DFT results

## CH2C(CH)CH2* → CH2C(C)CH2* + H* on Al/Ru-terminated RuAl(110)
RPBE//rev-vdW-DF2 results
barrier height from the adsorbed reactant to the transition state: 0.66 eV

## ordered AlSb0.125As0.875 in F-43m, #216, I incorporated on the Sb sublattice (ISb), an ordered alloy, in the growth that favours it most, with chemical potentials relative to the elements of -1.06 eV for I and -0.54 eV for Sb
r2SCAN with HSE06 band edges results
remark: not checked against measurements
defect formation energy of the +2 charge state for E_F at the valence band edge: -0.23 eV
defect formation energy of the +1 charge state for E_F at the valence band edge: 1.21 eV
defect formation energy of the 0 charge state for E_F at the valence band edge: 2.50 eV
midgap formation energy: 1.42 eV

## monoclinic HfO2(-111) fluorinated to 18.3 F atoms/nm², surface Hf atom (bonded to 4 F and 4 O; 2.2 Å below the adsorbate-free surface's top heavy atom) beside intact adsorbed W(CO)6, coverage 0.76 per nm²
r2SCAN on r2SCAN+rVV10 geometries results
remark: the surface is metastable, as it has a lower form; a bond of the surface opens; less sure, as electrons probably drifted into a level that the hole pulls down
Bader charge of Hf with the core hole (hole charge included): 2.88 e

## amorphous mixed oxide of indium, gallium and zinc in the atomic proportions 1:1:2, Zn atom (neighbours O at 1.99, 1.99 and 2.02 Å; H at 1.66 Å; nearest metal Zn at 2.66 Å; 1.66 Å from the defect) at an O vacancy holding one H (charge -1; as H on metal; the missing O was bonded to 2 Ga and 1 Zn; nearest metals Ga at 1.5 Å, Ga at 1.7 Å, Zn at 2.1 Å, Zn at 3.2 Å and Zn at 3.4 Å)
HSE06 on r2SCAN geometries results
remark: such values missed their lab check; a learned potential made the glass; metals trap two of the electrons, and in HSE06 such forms are almost never as stable as charge +1
⁶⁷Zn quadrupole coupling C_Q (eQV_zz/h): 20.3 MHz
electric field gradient asymmetry parameter: 0.86

## layer of atomic H on stepped Rh(211), 15.5 H atoms/nm²
RPBE on rescaled rev-vdW-DF2 geometries results
remark: the same calculation in rev-vdW-DF2 missed its lab check on pure metals
mean E_ads per H vs. ½ H2(g), negative = exothermic: -0.33 eV

## amorphous Hf2Si2O5N2 network, reaction Hf-N + H2 → Hf-H + H-N of one molecule with one Hf-N bond, at one 2.46 Å bond picked as typical, with the attacked Hf bonded to 5 O and 3 N, and the leaving N to 1 Si and 3 Hf at angles of 94°, 94° and 127° to the bond, with the molecule beside it, before it reacts
r2SCAN+rVV10 results
remark: a learned potential made the glass
Hf(attacked)–N(leaving) distance: 2.48 Å
distance between the attacked Hf and the attacking H of the molecule: 2.98 Å
distance between the attacking H of the molecule and the transferred H: 0.74 Å
N(leaving)–H(transferred) distance: 3.34 Å

## W self-diffusion along the Σ3 (112)[1-10] symmetric tilt grain boundary in bcc W
DFT-PBEsol results
remark: the same calculation in r2SCAN missed its lab check
activation energy for W vacancy migration along [1-10]: 1.60 eV
activation energy for W vacancy migration along [11-1]: 1.37 eV
self-interstitial migration barrier along [1-10] (W): 1.32 eV
self-interstitial migration barrier along [11-1] (W): 0.00 eV

## amorphous mixed oxide of indium, gallium and zinc in the atomic proportions 1:3:2, O atom (bonded to 1 In, 2 Ga and 1 Zn at 1.85 to 2.42 Å), defect-free, quenched sample 8
DFT-r2SCAN results
remark: such values missed their lab check; a learned potential made the glass
¹⁷O quadrupolar coupling constant C_Q: 2.96 MHz
electric field gradient asymmetry parameter: 0.88

## amorphous mixed oxide of indium, gallium and zinc in the atomic proportions 1:3:6, O atom (bonded to 4 Zn; 2.64 Å from the defect) at interstitial H (charge -1; as H on metal; nearest metals Zn at 1.7 Å, Ga at 1.7 Å, Zn at 2.5 Å, Zn at 2.9 Å and Zn at 3.1 Å)
HSE06 on r2SCAN geometries results
remark: such values missed their lab check; a learned potential made the glass; usually not the lowest form at this charge
¹⁷O quadrupolar coupling constant C_Q: 1.32 MHz

## otherwise H-saturated Ge(110), reaction SiF4(g) → SiF3* + F* (dissociative adsorption) at two bonded surface atoms (bare Ge and bare Ge), 1.36 nm² cell
RPBE//r2SCAN+rVV10 results
remark: r2SCAN+rVV10 missed its lab check on barriers; a higher saddle may lie on the way
activation energy from the adsorbed state: 1.02 eV
saddle-point energy relative to the separated reactants: 1.21 eV
backward reaction barrier: 1.04 eV
max(E_j − E_i) over all states i and later states j of the reaction path: 1.21 eV

## a-GaZnO (Ga:Zn = 1:5), Zn atom (with a share of the trapped electrons; neighbours O at 1.94, 2.10 and 2.14 Å; nearest metal Zn at 2.42 Å; 1.59 Å from the defect) at an O vacancy (charge 0; the missing O was bonded to 1 Ga and 2 Zn; nearest metals Zn at 1.6 Å, Zn at 1.6 Å, Ga at 2.4 Å, Zn at 2.7 Å and Zn at 2.8 Å)
DFT-r2SCAN results
remark: a learned potential made the glass
gain ΔN_s in sphere-integrated s-state occupation, referenced to the same atom in the defect-free system: 0.07

## (100) crystal plane of beta-phase ZrF4, as a surface, reaction Zr* + 4 F* + 2 N2H4(g) → Zr vacancy + ZrF4(N2H4)2(g) at a top Zr atom (originally bonded to 6 F), 1.54 nm² cell
HSE06-D3(BJ)//r2SCAN+rVV10 results
remark: not checked against measurements
overall reaction energy, normalized per atom removed: 1.05 eV

## anatase TiO2(001) hydroxylated to 4.7 terminal OH groups/nm², surface O atom (bonded to 2 Ti; 1.4 Å below the adsorbate-free surface's top heavy atom) beside intact adsorbed butanal, coverage 0.78 per nm²
PBEsol ΔSCF on r2SCAN+rVV10 geometries results
remark: the real surface's full reconstruction is left out; at best metastable, as a reacted form is lower; a bond of the surface opens
O 1s BE (vs. E_vac of the adsorbate-free surface, one-point calibration to experiment): 535.68 eV
O 1s BE shift from the substrate signal: -0.01 eV

## the aqueous cleavage of the Si-Cl bond of Si(SiH3)3-Cl (a cluster model of silicon after a halogen's etch) by OH⁻, no further explicit waters, etchant at 1 mol/L, direct path with no adduct
PBE0-D3(BJ)/SMD//B3LYP-D4 results
remark: this method missed its lab check; rough, as its top isn't a saddle; with so few waters the barrier may be far off
overall free-energy barrier ΔG‡ (25 °C, largest climb from the reactants or any earlier minimum): 24.6 kJ mol⁻¹
log10 of the Eyring rate constant per bond (s⁻¹) at 25 °C and 1 M etchant: 8.5

## S at the symmetric [1-210] tilt grain boundary with (10-13) boundary plane in hcp Ru, substituting for Ru 1.3 Å from the boundary plane, one solute atom per 0.67 nm²
DFT-r2SCAN results
remark: this method missed its lab check
solute binding energy relative to a substitutional site in bulk Ru, negative if bound: -1.39 eV

## zircon-type ZrSiO4, pair made of La incorporated on the Zr sublattice and N incorporated on the O sublattice (LaZr–NO), in its lowest form at each charge
DFT-HSE06 results
remark: the spin is unsure; the supercell may bias an open shell's anisotropy; not checked against measurements
formation energy relative to the unstrained crystal at -1.5% hydrostatic volume strain, defect charge 0: 423 meV
formation energy relative to the unstrained crystal at +1.5% hydrostatic volume strain, defect charge 0: -411 meV
formation energy at -2% (001) biaxial strain relative to the unstrained crystal, q = 0: 810 meV
formation energy at +2% (001) biaxial strain relative to the unstrained crystal, q = 0: -698 meV
formation enthalpy change of the defect in charge state 0 with uniaxial loading along [100] to -1% strain, preferred orientation: 156 meV
formation enthalpy change of the defect in charge state 0 with uniaxial loading along [100] to +1% strain, preferred orientation: -206 meV